crystal, space group, system, method, remark, result
3C-SiC, "F-43m, no. 216", "Mg_C center, neutral, off-site Mg, vacancy–interstitial-like, defect concentration 1×10²⁰ cm⁻³", PBEsol (partly with r²SCAN force constants) + T-matrix and Boltzmann transport, "the same calculation in r2SCAN missed its lab check; from a small supercell, whose images affect the defect strongly", defect contribution to the mean phonon scattering rate at 2 THz 1.7 ns⁻¹; defect contribution to the mean phonon scattering rate at 3 THz 18 ns⁻¹; defect contribution to the mean phonon scattering rate at 4 THz 270 ns⁻¹; defect contribution to the mean phonon scattering rate at 6 THz 130 ns⁻¹; defect contribution to the mean phonon scattering rate at 8 THz 210 ns⁻¹; defect contribution to the mean phonon scattering rate at 12 THz 230 ns⁻¹
GaInZnO4, "R3m, no. 160", "Sr_Ga center, ordered approximant, net defect charge -1 e, 1×10²⁶ defects/m³, e-ph scattering omitted", r²SCAN + T-matrix and Boltzmann transport, "this method missed its lab check on dopants that give free carriers; the defect's scattering is probably a little low; the real, disordered material conducts heat much less well", defect contribution to the mean phonon scattering rate at 0.5 THz 0.028 ns⁻¹; defect contribution to the mean phonon scattering rate at 1 THz 0.58 ns⁻¹; defect contribution to the mean phonon scattering rate at 1.5 THz 5.5 ns⁻¹; defect contribution to the mean phonon scattering rate at 2 THz 140 ns⁻¹; defect contribution to the mean phonon scattering rate at 3 THz 71 ns⁻¹; defect contribution to the mean phonon scattering rate at 4 THz 73 ns⁻¹